When Sb₈TeSe₂ [C2/m, No. 12] is calculated with rev-vdW-DF2, the formation energy referenced to the R-3m phases of Sb₈Te₃ and Sb₈Se₃ is 7.167 meV per atom.